First-principles data

| Formula | System | Functional | Remark | Result |
|---|---|---|---|---|
| RhH(PF₃)₃* → Rh(PF₃)₃* + H* on Rh(111) | - | harmonic transition-state theory on r²SCAN+rVV10//rev-vdW-DF2 | the same calculation in rev-vdW-DF2 missed its lab check on barriers; the slab's lower magnetic state isn't used | log10 of the rate constant of the forward reaction in s⁻¹ at 200 °C 12.9; log10 of the rate constant of the forward reaction in s⁻¹ at 300 °C 12.9; log10 of the rate constant of the forward reaction in s⁻¹ at 400 °C 12.9 |
| reaction Mo((CH3)3CN)2Cl2* → Mo(CH3C(CH2)(CH3)N)((CH3)3CN)Cl2* + H* on Mo(110) precovered with 6.8 N per nm² | 1.75 nm² cell | harmonic transition-state theory on optB88-vdW//rev-vdW-DF2 | the same calculation in rev-vdW-DF2 missed its lab check on clean surfaces' barriers; the surface itself rearranges; the layer rearranges into a higher form than its reference, and a lower one may exist; it may split as it lands | log10 of the rate constant of the forward reaction in s⁻¹ at 200 °C 2.3; log10 of the rate constant of the forward reaction in s⁻¹ at 300 °C 4.1; log10 of the rate constant of the forward reaction in s⁻¹ at 400 °C 5.4 |
| elementary step Ru(C₂H₅)(CO)₂* + * → Ru(C₂H₅)(CO)* + CO* on Ru(101̄5) | - | harmonic transition-state theory on rev-vdW-DF2 | this method missed its lab check on barriers | log10 of the rate constant of the forward reaction in s⁻¹ at 200 °C 12.3; log10 of the rate constant of the forward reaction in s⁻¹ at 300 °C 12.4; log10 of the rate constant of the forward reaction in s⁻¹ at 400 °C 12.5; log10 k_b (s⁻¹ per site, unit coverages) at 300 °C 10.9 |
| reaction Co(iPr-amd)2* + O* → Co(CH3CH(CH2)NC(CH3)NCH(CH3)CH3)(iPr-amd)* + OH* on Co(0001) | iPr-amd: N,N'-diisopropylacetamidinate | harmonic transition-state theory on r²SCAN+rVV10//rev-vdW-DF2 | the same calculation in rev-vdW-DF2 missed its lab check on barriers; its magnetic state may differ from rev-vdW-DF2's; the barrier may be far too high, as the path may not begin at the reactant's lowest pose | log10(k_f/s⁻¹) at 200 °C, per site at unit coverages -7.8; log10(k_f/s⁻¹) at 300 °C, per site at unit coverages -4.5; log10(k_f/s⁻¹) at 400 °C, per site at unit coverages -2.2; log10 k_b (s⁻¹ per site, unit coverages) at 300 °C -7.7 |
| reaction CH2C* → CHC* + H* on Si-terminated ZrSi2(021) (axes c < a < b) | - | harmonic transition-state theory on optB88-vdW//rev-vdW-DF2 | the same calculation in rev-vdW-DF2 missed its lab check on barriers | log10 of the rate constant of the forward reaction in s⁻¹ at 200 °C 3.5; log10 of the rate constant of the forward reaction in s⁻¹ at 300 °C 5.1; log10 of the rate constant of the forward reaction in s⁻¹ at 400 °C 6.2; log10 k_b (s⁻¹ per site, unit coverages) at 300 °C 4.3 |
| reaction ScCpCl* → ScCl* + (Cp)* on Al/Sc-terminated Al3Sc(111) | - | harmonic transition-state theory on r²SCAN+rVV10//rev-vdW-DF2 | the same calculation in rev-vdW-DF2 missed its lab check on barriers; DFT didn't follow the whole path | log10 of the rate constant of the forward reaction in s⁻¹ at 200 °C -7.7; log10 of the rate constant of the forward reaction in s⁻¹ at 300 °C -4.1; log10 of the rate constant of the forward reaction in s⁻¹ at 400 °C -1.6; log10 k_b (s⁻¹ per site, unit coverages) at 300 °C 5.5 |
| reaction (Cp)* → cyclo[CCHCHCHCH]* + H* on Si-terminated tetragonal MoSi2(112) | - | harmonic transition-state theory on r²SCAN+rVV10//rev-vdW-DF2 | the same calculation in rev-vdW-DF2 missed its lab check on barriers; the surface itself rearranges | log10 of the rate constant of the forward reaction in s⁻¹ at 200 °C -1.1; log10 of the rate constant of the forward reaction in s⁻¹ at 300 °C 1.6; log10 of the rate constant of the forward reaction in s⁻¹ at 400 °C 3.5 |
| elementary step SiCl₃N(CH₃)₂* + * → SiCl₂N(CH₃)₂* + Cl* on C54-TiSi₂(111) with Si termination | - | harmonic transition-state theory on RPBE//rev-vdW-DF2 | the reactant is unbound in this method, so this means little | log10 of the rate constant of the forward reaction in s⁻¹ at 200 °C 1.8; log10 of the rate constant of the forward reaction in s⁻¹ at 300 °C 3.6; log10 of the rate constant of the forward reaction in s⁻¹ at 400 °C 4.9 |
| splitting of Al(C₂H₅)F* into AlF* + C₂H₅* on the mixed aluminum/iridium-terminated IrAl(110) surface | - | harmonic transition-state theory on RPBE//rev-vdW-DF2 | - | log10 of the rate constant of the forward reaction in s⁻¹ at 200 °C 2.7; log10 of the rate constant of the forward reaction in s⁻¹ at 300 °C 4.4; log10 of the rate constant of the forward reaction in s⁻¹ at 400 °C 5.6; log10 k_b (s⁻¹ per site, unit coverages) at 300 °C 4.6 |
| bond cleavage in Mo(NH)Cl₄* yielding Mo(NH)Cl₃* and Cl* on the Mo/N-terminated (001) facet of β-phase Mo₂N | - | harmonic transition-state theory on RPBE//rev-vdW-DF2 | - | log10 of the rate constant of the forward reaction in s⁻¹ at 200 °C 11.0; log10 of the rate constant of the forward reaction in s⁻¹ at 300 °C 11.3; log10 of the rate constant of the forward reaction in s⁻¹ at 400 °C 11.6 |
| SiCl₂OC(CH₃)(CHC(CH₃)(O))* → SiClOC(CH₃)(CHC(CH₃)(O))* + Cl* on Ni/Si-terminated NiSi(111) | - | harmonic transition-state theory on r²SCAN+rVV10//rev-vdW-DF2 | the same calculation in rev-vdW-DF2 missed its lab check on barriers; the surface itself rearranges | log10 of the rate constant of the forward reaction in s⁻¹ at 200 °C 4.7; log10 of the rate constant of the forward reaction in s⁻¹ at 300 °C 6.1; log10 of the rate constant of the forward reaction in s⁻¹ at 400 °C 7.1; log10 k_b (s⁻¹ per site, unit coverages) at 300 °C 3.8 |
| the reaction SiClF3* → SiClF2* + F* on Si-terminated Mo3Si(110) | - | harmonic transition-state theory on RPBE//rev-vdW-DF2 | the reactant is unbound in this method, so this means little | log10 of the rate constant of the forward reaction in s⁻¹ at 200 °C 0.6; log10 of the rate constant of the forward reaction in s⁻¹ at 300 °C 2.6; log10 of the rate constant of the forward reaction in s⁻¹ at 400 °C 3.9 |
| the reaction CH2C(O)CHO* + O* → CH2C(O)CO* + OH* on Cu(111) | - | harmonic transition-state theory on r²SCAN+rVV10//rev-vdW-DF2 | the same calculation in rev-vdW-DF2 missed its lab check on barriers | log10(k_f/s⁻¹) at 200 °C, per site at unit coverages 0.7; log10(k_f/s⁻¹) at 300 °C, per site at unit coverages 3.0; log10(k_f/s⁻¹) at 400 °C, per site at unit coverages 4.6; log10 k_b (s⁻¹ per site, unit coverages) at 300 °C 1.6 |
| reaction Me-amd* → CH3NC(CH3)NCH2* + H* on Ir(111) | Me-amd: N,N'-dimethylacetamidinate | harmonic transition-state theory on r²SCAN+rVV10//rev-vdW-DF2 | the same calculation in rev-vdW-DF2 missed its lab check on barriers | log10 of the rate constant of the forward reaction in s⁻¹ at 200 °C 7.5; log10 of the rate constant of the forward reaction in s⁻¹ at 300 °C 8.5; log10 of the rate constant of the forward reaction in s⁻¹ at 400 °C 9.2; log10 k_b (s⁻¹ per site, unit coverages) at 300 °C 3.7 |
| dissociation of cyclo[CH(SiI₃)CHCHCHCH]* into cyclo[CH(SiI₂)CHCHCHCH]* and I* on the Ru/Si-terminated (110) slab of CsCl-type RuSi | - | harmonic transition-state theory on RPBE//rev-vdW-DF2 | - | log10 of the rate constant of the forward reaction in s⁻¹ at 200 °C 4.1; log10 of the rate constant of the forward reaction in s⁻¹ at 300 °C 5.6; log10 of the rate constant of the forward reaction in s⁻¹ at 400 °C 6.6; log10 k_b (s⁻¹ per site, unit coverages) at 300 °C -5.1; common logarithm of the reaction probability per molecule striking the surface from the gas at 300 °C -15.3 |
| the reaction CH2NC* + O* → CHNC* + OH* on Ni(111) | - | harmonic transition-state theory on RPBE//rev-vdW-DF2 | - | log10(k_f/s⁻¹) at 200 °C, per site at unit coverages -6.2; log10(k_f/s⁻¹) at 300 °C, per site at unit coverages -3.0; log10(k_f/s⁻¹) at 400 °C, per site at unit coverages -0.8; log10 k_b (s⁻¹ per site, unit coverages) at 300 °C 4.4 |
| amidinate ligand loss Al(Me-amd)(CH₃)* → Al(CH₃)* + Me-amd* on mixed Al/Co-terminated CoAl(110) | Me-amd: N,N'-dimethylacetamidinate | harmonic transition-state theory on rev-vdW-DF2 | this method missed its lab check on barriers | log10 of the rate constant of the forward reaction in s⁻¹ at 200 °C 9.7; log10 of the rate constant of the forward reaction in s⁻¹ at 300 °C 10.0; log10 of the rate constant of the forward reaction in s⁻¹ at 400 °C 10.2; log10 k_b (s⁻¹ per site, unit coverages) at 300 °C 8.1 |
| the reaction SiH2N(CH3)2* → N(CH3)2* + SiH2* on Si-terminated NiSi2(111) | - | harmonic transition-state theory on r²SCAN+rVV10//rev-vdW-DF2 | the same calculation in rev-vdW-DF2 missed its lab check on barriers | log10 of the rate constant of the forward reaction in s⁻¹ at 200 °C 10.5; log10 of the rate constant of the forward reaction in s⁻¹ at 300 °C 11.0; log10 of the rate constant of the forward reaction in s⁻¹ at 400 °C 11.4; log10 k_b (s⁻¹ per site, unit coverages) at 300 °C 9.2 |
| the reaction CNH* → NH* + C* on Hf/N-terminated HfN(100) | - | harmonic transition-state theory on optB88-vdW//rev-vdW-DF2 | the same calculation in rev-vdW-DF2 missed its lab check on barriers; the program warned about an electronic state; the barrier may be too low, as DFT didn't follow the whole path | log10 of the rate constant of the forward reaction in s⁻¹ at 200 °C -1.1; log10 of the rate constant of the forward reaction in s⁻¹ at 300 °C 1.3; log10 of the rate constant of the forward reaction in s⁻¹ at 400 °C 3.0; log10 k_b (s⁻¹ per site, unit coverages) at 300 °C 5.5 |
| elementary step AlH₃Br* + * → AlH₂Br* + H* on Al₃Ti(110) with Al termination | - | harmonic transition-state theory on rev-vdW-DF2 | this method missed its lab check on barriers | log10 of the rate constant of the forward reaction in s⁻¹ at 200 °C 12.6; log10 of the rate constant of the forward reaction in s⁻¹ at 300 °C 12.7; log10 of the rate constant of the forward reaction in s⁻¹ at 400 °C 12.9; log10 k_b (s⁻¹ per site, unit coverages) at 300 °C 12.1 |
| CH₃N(CH₂)NH₂* → CH₃N(CH)NH₂* + H* on W(110) | - | harmonic transition-state theory on r²SCAN+rVV10//rev-vdW-DF2 | the same calculation in rev-vdW-DF2 missed its lab check on barriers | log10 of the rate constant of the forward reaction in s⁻¹ at 200 °C 9.7; log10 of the rate constant of the forward reaction in s⁻¹ at 300 °C 10.3; log10 of the rate constant of the forward reaction in s⁻¹ at 400 °C 10.8; log10 k_b (s⁻¹ per site, unit coverages) at 300 °C 2.0 |
| the reaction CCC* → C2* + C* on Si-terminated NbSi2(10-12) | - | harmonic transition-state theory on optB88-vdW//rev-vdW-DF2 | the same calculation in rev-vdW-DF2 missed its lab check on barriers; the surface itself rearranges; the saddle has no imaginary mode on a rigid slab; the barrier may be too low, as DFT didn't follow the whole path | log10 of the rate constant of the forward reaction in s⁻¹ at 200 °C -8.7; log10 of the rate constant of the forward reaction in s⁻¹ at 300 °C -4.9; log10 of the rate constant of the forward reaction in s⁻¹ at 400 °C -2.2 |
| dissociation of adsorbed cyclo[CH₂CH₂CH₂CH₂CHCH] into cyclo[CH₂CH₂CH₂CHCHCH]* and H* on N/Ti-terminated TiN(100) | - | harmonic transition-state theory on r²SCAN+rVV10//rev-vdW-DF2 | the same calculation in rev-vdW-DF2 missed its lab check on barriers | log10 of the rate constant of the forward reaction in s⁻¹ at 200 °C 0.7; log10 of the rate constant of the forward reaction in s⁻¹ at 300 °C 2.7; log10 of the rate constant of the forward reaction in s⁻¹ at 400 °C 4.1; log10 k_b (s⁻¹ per site, unit coverages) at 300 °C 5.1; common logarithm of the reaction probability per molecule striking the surface from the gas at 300 °C -7.1 |
| reaction Al(CH3)2Cl* → Al(CH3)2* + Cl* on Al-terminated γ-TiAl(110) precovered with 8.8 Cl per nm² | 1.37 nm² cell | harmonic transition-state theory on rev-vdW-DF2 | this method missed its lab check on clean surfaces' barriers; the surface itself rearranges; the layer rearranges into a lower form than its reference; an adsorbed state may be short-lived; the barrier may be far too high, as the path may not begin at the reactant's lowest pose; counts from the reactant's rearranged layer; the search may have missed a lower arrangement of the layer; may include a further rebuilding of the surface; the layer is metastable; getting through the layer probably has a higher barrier; may be too fast, as any rise to the separated fragments isn't counted | log10 of the rate constant of the forward reaction in s⁻¹ at 200 °C -2.4; log10 of the rate constant of the forward reaction in s⁻¹ at 300 °C -0.3; log10 of the rate constant of the forward reaction in s⁻¹ at 400 °C 1.2 |
| Ta(CH₃O)(NH)* → Ta(NH)* + CH₃O* on TaN(101̄1) (ε phase, N-term.) | - | harmonic transition-state theory on r²SCAN+rVV10//rev-vdW-DF2 | the same calculation in rev-vdW-DF2 missed its lab check on barriers | log10 of the rate constant of the forward reaction in s⁻¹ at 200 °C 1.5; log10 of the rate constant of the forward reaction in s⁻¹ at 300 °C 3.3; log10 of the rate constant of the forward reaction in s⁻¹ at 400 °C 4.6; log10 k_b (s⁻¹ per site, unit coverages) at 300 °C 6.5 |
| the reaction Rh(CH3CH(CH2)CH3)(CO)2* → Rh(CO)2* + CH3CH(CH2)CH3* on Al/Rh-terminated RhAl(110) | - | harmonic transition-state theory on optB88-vdW//rev-vdW-DF2 | the same calculation in rev-vdW-DF2 missed its lab check on barriers | log10 of the rate constant of the forward reaction in s⁻¹ at 200 °C 7.2; log10 of the rate constant of the forward reaction in s⁻¹ at 300 °C 8.2; log10 of the rate constant of the forward reaction in s⁻¹ at 400 °C 8.9; log10 k_b (s⁻¹ per site, unit coverages) at 300 °C 5.5 |